First-principles data

crystal  space group  theory  average volume per atom [Å³ per atom]
tetragonal Co9Cu3O16  P-4  r2SCAN+U  9.7